Calculated properties

compound  symmetry  system  functional  remark  result
a Ge dangling bond (backed by two Si and one Ge) near the interface of SiO2 on relaxed Si0.5Ge0.5(001)  -  0.9 Å into the Si0.5Ge0.5 from interface 1, total charge 0, reaction: Ge• + H2S → Ge-SH + H  r2SCAN+rVV10  one path at one site in one model; the released atom ends up bonded, not free; not checked against measurements  ΔE_rxn 0.30 eV
zinc-blende carborundum  -  Li at the C position (Li_C), charge state +1, 2 unpaired electrons, off-site Li resembling a vacancy-interstitial pair, free-carrier scattering neglected, defect concentration 1 × 10²⁰ cm⁻³, 300 K, RTA  HSE06 (partly with r2SCAN force constants) + T-matrix and Boltzmann transport  the same calculation in r2SCAN missed its lab check on dopants that give free carriers; the defect's scattering is probably a little low; leaves out scattering by the defect's spin or reorientation; may not be converged in the phonon mesh; from a small supercell, whose images affect the defect strongly; rough, as a distortion around the defect is nearly unstable  cut-off frequency below which phonon modes account for 50% of the lattice heat conduction 8.7 THz; MFP below which phonons contribute 50% of the lattice thermal conductivity 34 nm
bulk SiGe (F-43m) in which 3.12% of the silicon sites are occupied by oxygen (impurity density 7.3×10²⁰ cm⁻³)  -  ordered alloy, neutral dopants in a periodic supercell, undoped r2SCAN lattice parameters, 3m site symmetry, without SOC  TASK on r2SCAN geometries  not checked against measurements; another form is close in energy, and other methods may prefer it  doping-induced valence band edge shift (aligned at the host cores) -0.119 eV; fraction of spectral weight preserved at the valence band edge 82 %; atom-projected weight of O at the valence band edge E_V 1.9 %; E_C(doped) − E_C(undoped) with the host cores aligned 0.098 eV; Bloch spectral weight of the CB edge 81 %; projection of the CBM state onto O 1.1 %
non-crystalline In-Zn oxide of metal composition In:Zn = 2:1  -  O atom (bonded to 3 In and 1 Zn; 3.39 Å from the defect) at interstitial H (charge -1; as a hydroxyl; nearest metals In at 2.5 Å, Zn at 2.5 Å, In at 2.6 Å, In at 2.7 Å and In at 3.0 Å)  LAK on r2SCAN geometries  such values missed their lab check; a learned potential made the glass; it may ionize in a larger cell; metals trap two of the electrons, and in HSE06 such forms are almost never as stable as charge +1  ¹⁷O quadrupolar coupling constant C_Q -1.72 MHz
HfCp2Cl2 adsorbed on Si-terminated HfSi(210) (axes b < c < a)  -  -  rev-vdW-DF2  -  ΔE_ZPE upon adsorption 0.02 eV; net charge of the adsorbed species by Bader analysis -0.23 e; work-function difference between the surface with and without the adsorbate, one adsorbate per 2.14 nm² -0.72 eV; highest unscaled harmonic adsorbate frequency ω_max 3172 cm-1
cubic calcium difluoride (CaF2)  Fm-3m  vacancy–Y defect pair (V_Ca–Y_Ca), charge -1, atom: F with 1 Y at 2.18 Å and 2 Ca at 2.32 Å, 2.2 Å from the defect  r2SCAN ΔSCF  such values missed their lab check, which had only other elements  change in fluorine 1s binding energy from its perfect-crystal value -0.43 eV; initial-state contribution to the F 1s core-level shift relative to the perfect crystal -0.40 eV; final-state contribution to the F 1s core-level shift relative to the perfect crystal -0.03 eV
thermal ALD of Ti5Si3 on Si/Ti-terminated Ti5Si3(0001) from Ti(CH3)2Cp2, then SiCl4, then H2  -  doses: 10 Pa for 2 s then 100 Pa for 10 s then 100 Pa for 10 s, with 5 s purges  a mean-field microkinetic model on RPBE//rev-vdW-DF2 (worse than guessing on published processes)  this model missed its lab check; the model has no sink for the precursor's carbon, so any that stays limits growth; some by-products' volatility is assumed; etching; that may be false, as this functional puts deposition too far uphill  net growth per cycle (GPC) of Si at 400 °C -0.73 atoms/nm²; net growth per cycle (GPC) of Ti at 400 °C -1.2 atoms/nm²
amorphous In-Zn oxide (In:Zn = 1:1)  -  In atom (bonded to 6 O; 2.84 Å from the defect) at interstitial H (charge -1; as a hydroxyl; nearest metals In at 2.5 Å, In at 2.7 Å, In at 2.8 Å, In at 2.8 Å and In at 3.1 Å)  HSE06 on r2SCAN geometries  such values missed their lab check, which had only other elements; a learned potential made the glass; it may ionize in a larger cell; metals trap two of the electrons, and in HSE06 such forms are almost never as stable as charge +1  ¹¹⁵In nuclear quadrupole coupling constant (C_Q) 191 MHz
orthorhombic ordered Mg0.5Zn0.5O  Pmc21  N at an interstitial site (N_i), ordered compound, μ_i set to the pure elements  r2SCAN with HSE06 band edges  a lower state may be missing; not checked against measurements  ΔH_f (E_F = E_VBM + E_g/2) 3.75 eV; favoured charge state with the Fermi energy at the middle of the band gap 1 e
Si vacancy close to the interface of a Si0.75Ge0.25 epilayer pseudomorphically strained to Si(001)  -  depth in Si = 3.4 Å, relative to interface 1  r²SCAN  one site in one model; a nearby site is lower; a lower state of another sort isn't counted; the same calculation in HSE06 missed its lab check  thermodynamic charge transition level ε(0/-1) referenced to the Si0.75Ge0.25 valence band maximum 0.27 eV
amorphous multicomponent oxide with In, Ga and Zn cations in a mole ratio of 5:1:3  -  O atom (neighbours In at 2.05 Å (which has 5 O), Zn at 2.05 Å (4 O), Zn at 2.06 Å (4 O), In at 2.16 Å (5 O); 2.5 Å from the defect) at an O vacancy (charge +2; the missing O was bonded to 2 In and 2 Zn; nearest metals In at 2.3 Å, In at 2.5 Å, Zn at 2.5 Å, Zn at 2.7 Å and Zn at 2.8 Å), broadening = 1 eV, energy calibrated to expt. ZnO peak  r2SCAN with half a core hole  such values missed their lab check; a learned potential made the glass; includes a lasting rearrangement of the glass  E_onset (O K-edge, σ = 0.25 Mb) 531.65 eV; absorption-weighted mean photon energy ⟨E⟩ at the O K edge from 528 to 548 eV 538.53 eV; photon energy of the 1st of 3 absorption maxima at the oxygen K edge 534.3 eV; E_peak (O K-edge XAS, 2nd of 3 peaks) 536.3 eV; position of the 3rd of 3 oxygen K-edge X-ray absorption peaks 539.7 eV
polar orthorhombic (Pca21) Hf0.5Zr0.5O2 with Ba on 3.12% of the cation sites and compensating vacancies on 1.56% of the O sites  -  (001) layer under equibiaxial strain of -1%, one Zr16Hf15BaO63 special quasi-random cell, domain-wall-free switching through Pbcm with oxygen displaced across the cation layers  r2SCAN+rVV10  not checked against measurements  transition-state energy for polarization switching, relative to the initial polar state 139.0 meV per formula unit; energy of the polarization-reversed state with respect to the starting state, for a fixed dopant arrangement 0.7 meV per formula unit; P_s = ΔP/2 along the c axis 62.9 μC cm⁻²
C replacing O, plus added H, near the interface of an amorphous HfO2 layer on amorphous InGaZnO4  -  depth in a-InGaZnO4 = 6.7 Å, relative to interface 1  TASK  one site in one model; shallow levels aren't counted; the passivant doesn't stay bonded at the defect; a nearby site is lower; a lower state of another sort isn't counted; includes a wider rearrangement of the stack  stable charge state q at E_F = E_V (amorphous InGaZnO4) 7 e; stable charge state with the Fermi level at the conduction band minimum of a-InGaZnO4 -1 e
initially bare Si(111), with adatoms and rest atoms (2×2), after adsorbing 5.9 HBr per nm²  -  1.53 nm² cell  r2SCAN+rVV10  a rebuilt layer, which a real surface needn't reach; from a provisional projection  mean ICOHP per H-Si bond, added H with 1 Si neighbors -6.07 eV; average covalent bond order ICOBI between H and Si for newly added H bonded to 1 Si 0.92
non-crystalline In-Ga oxide of metal composition In:Ga = 1:2  -  O atom (bonded to 1 In and 2 Ga; 2.47 Å from the defect) at an O vacancy (charge +2; the missing O was bonded to 2 In and 2 Ga; nearest metals Ga at 2.3 Å, In at 2.4 Å, Ga at 2.4 Å, In at 2.4 Å and Ga at 3.3 Å)  r²SCAN  such values missed their lab check; a learned potential made the glass  ¹⁷O quadrupolar coupling constant C_Q 5.39 MHz; quadrupolar asymmetry parameter η_Q 0.39
amorphous InGaZnO4 with 6.9 OH per nm²  -  C atom (in C4H11O3Si; bonded to 3 H and C; one of 2 alike) of the adsorbed product of the step O-Si(OEt)3* + H2O → O-Si(OH)(OEt)2* + EtOH (earlier: Si(OEt)4 binds at O-H and loses OEt as EtOH), coverage 0.86 per nm²  r2SCAN on r2SCAN+rVV10 geometries  one small patch, and a learned potential made the glass; the surface is metastable, as it has a lower form; the product may have lower forms  C Bader charge (ground state) 0.02 e; final-state Bader charge of C, including the core-hole charge -1.12 e; gain in QTAIM electron population of the adsorbate due to the core hole (exaggerates the charge transfer) 0.07; spread of the C 1s initial-state shifts across like atoms (highest minus lowest) 0.30 eV